We ran DFT-PBEsol on trigonal HgSSeZn (P3m1) (keeping the CdZnSSe lattice) and found that its nearest-neighbor distance averaged over all atoms is 2.442 angstrom and its ⟨d⟩ from the Hg site to its 4 NNs is 2.591 angstrom.
When orthorhombic AlAsPSc (Pmn2_1) (keeping the InAlPAs lattice) is calculated with DFT-PBEsol, the nearest-neighbor distance averaged over all atoms is 2.452 angstrom and the ⟨d⟩ from the Sc site to its 4 NNs is 2.583 angstrom.
We ran DFT-PBE on tetragonal Li2Te2V (P-4m2) (keeping the Li2VSe2 lattice) and found that its nearest-neighbor distance averaged over all atoms is 2.583 angstrom and its ⟨d⟩ from the Te site to its 6 NNs is 2.612 angstrom.
We ran DFT-PBE on tetragonal AsLi2O6Ta (P4/m) (keeping the Li2TaNbO6 lattice) and found that its nearest-neighbor distance averaged over all atoms is 2.035 angstrom and its ⟨d⟩ from the As site to its 6 NNs is 1.921 angstrom.
When Ga5AlP6 (Cm) (+2.25% shear strain between [001] and [010]) is calculated with DFT-PBE, the nearest-neighbor distance averaged over all atoms is 2.374 angstrom, the shortest Ga–neighbor distance in the first coordination shell is 2.374 angstrom and the d_max from Ga to its first coordination shell is 2.395 angstrom.
When a freestanding sheet of HfSe2Te2Ti (+2.4% in-plane uniaxial strain perpendicular to the shortest lattice vector, other dimensions fixed) is calculated with DFT-PBE, the nearest-neighbor distance averaged over all atoms is 2.689 angstrom, the distance between the outermost atomic planes is 3.600 angstrom, the shortest Ti–neighbor distance in the first coordination shell is 2.619 angstrom and the d_max from Ti to its first coordination shell is 2.802 angstrom.
When orthorhombic ordered Si0.5Ge0.5C7 (Imm2) (under biaxial strain of +3% in the (001) plane, other dimensions fixed) is calculated with DFT-PBE, the nearest-neighbor distance averaged over all atoms is 1.623 angstrom, the shortest C–neighbor distance in the first coordination shell is 1.548 angstrom and the d_max from C to its first coordination shell is 1.833 angstrom.
We ran r²SCAN+D3(BJ) on monoclinic ordered WS0.5Se1.5 (C2/m) (under biaxial strain of +3% in the (100) plane, other dimensions fixed) and found that its nearest-neighbor distance averaged over all atoms is 2.488 angstrom, its shortest Se–neighbor distance in the first coordination shell is 2.546 angstrom and its d_max from Se to its first coordination shell is 2.564 angstrom.
We ran DFT-PBEsol on HfNbTi2O8 (Cmm2) (+3% shear strain between [100] and [001]) and found that its nearest-neighbor distance averaged over all atoms is 1.975 angstrom, its shortest Hf–neighbor distance in the first coordination shell is 2.047 angstrom and its d_max from Hf to its first coordination shell is 2.087 angstrom.
We ran DFT-PBE on orthorhombic CoLaO2Se (Pmm2) (keeping the LaCoO2S lattice) and found that its nearest-neighbor distance averaged over all atoms is 2.080 angstrom and its ⟨d⟩ from the Se site to its 2 NNs is 2.272 angstrom.
We ran DFT-PBE on Hg3Cd (P63/mmc) and found that its nearest-neighbor distance averaged over all atoms is 3.125 angstrom and its c is 4.721 angstrom.
When cubic ordered In0.75Ga0.25P (P-43m) (under biaxial strain of +2.4% in the (111) plane, other dimensions fixed) is calculated with DFT-PBE, the nearest-neighbor distance averaged over all atoms is 2.509 angstrom, the shortest In–neighbor distance in the first coordination shell is 2.591 angstrom and the d_max from In to its first coordination shell is 2.616 angstrom.
When monoclinic MoS4Ti (P2/m) (under biaxial strain of +3% in the (001) plane, other dimensions fixed) is calculated with PBE+D3(BJ), the nearest-neighbor distance averaged over all atoms is 2.426 angstrom, the shortest Ti–neighbor distance in the first coordination shell is 2.422 angstrom and the d_max from Ti to its first coordination shell is 2.432 angstrom.
We ran DFT-PBE on Ni3Bi4 (C2/m) (+3% biaxial strain in the (001) plane, other dimensions held) and found that its nearest-neighbor distance averaged over all atoms is 2.789 angstrom, its shortest Bi–neighbor distance in the first coordination shell is 2.783 angstrom and its d_max from Bi to its first coordination shell is 2.862 angstrom.
When orthorhombic NiGe (Pnma) (+2% biaxial strain in the (010) plane, other dimensions held) is calculated with DFT-PBE, the nearest-neighbor distance averaged over all atoms is 2.377 angstrom, the shortest Ni–neighbor distance in the first coordination shell is 2.377 angstrom and the d_max from Ni to its first coordination shell is 2.878 angstrom.
We ran DFT-PBEsol on a sheet of NbWTe4 and found that its nearest-neighbor distance averaged over all atoms is 2.724 angstrom, its distance between the outermost atomic planes is 3.830 angstrom, its lattice constant a is 3.526 angstrom, its unit cell dimension b is 6.112 angstrom and its ⟨d⟩ from the Te site to its 3 NNs is 2.748 angstrom.
When trigonal HfN3Ta2 (P-3m1) (keeping the HfZr2N3 lattice) is calculated with DFT (r2SCAN), the nearest-neighbor distance averaged over all atoms is 2.279 angstrom and the ⟨d⟩ from the Ta site to its 6 NNs is 2.277 angstrom.
When InAlSe3 (Cm) (on the lattice of InAlS3) is calculated with PBE+D3(BJ), the nearest-neighbor distance averaged over all atoms is 2.515 angstrom and the average first-shell bond length around the Se site is 2.517 angstrom.
We ran PBE+D3(BJ) on trigonal S2Se3Te3Ti4 (P3m1) (keeping the Mo4S2Se3Te3 lattice) and found that its nearest-neighbor distance averaged over all atoms is 2.534 angstrom and its ⟨d⟩ from the Ti site to its 6 NNs is 2.584 angstrom.
When orthorhombic Cu2GeMg2O8Si (Imm2) (under biaxial strain of +3.6% in the (100) plane, other dimensions fixed) is calculated with DFT-PBEsol, the nearest-neighbor distance averaged over all atoms is 1.839 angstrom, the shortest Si–neighbor distance in the first coordination shell is 1.688 angstrom and the d_max from Si to its first coordination shell is 1.701 angstrom.
When hexagonal CrNb3S6 (P6_322) (under biaxial strain of +1.5% in the (10-10) plane, other dimensions fixed) is calculated with DFT-PBEsol, the nearest-neighbor distance averaged over all atoms is 2.415 angstrom, the shortest S–neighbor distance in the first coordination shell is 2.391 angstrom and the d_max from S to its first coordination shell is 2.497 angstrom.
We ran DFT (LDA) on trigonal CoFe3NiPt (P3m1) (under biaxial strain of -2.25% in the (0001) plane, other dimensions fixed) and found that its nearest-neighbor distance averaged over all atoms is 2.326 angstrom, its shortest Pt–neighbor distance in the first coordination shell is 2.482 angstrom and its d_max from Pt to its first coordination shell is 2.694 angstrom.
When trigonal GaGe2SbTe5 (P3m1) (under biaxial strain of +1.5% in the (0001) plane, other dimensions fixed) is calculated with rev-vdW-DF2, the nearest-neighbor distance averaged over all atoms is 2.949 angstrom, the shortest Ga–neighbor distance in the first coordination shell is 2.803 angstrom and the d_max from Ga to its first coordination shell is 3.133 angstrom.
We ran DFT-PBEsol on double perovskite Ba2CaO6Os (under biaxial strain of +2.25% in the (111) plane, other dimensions fixed) and found that its nearest-neighbor distance averaged over all atoms is 2.176 angstrom.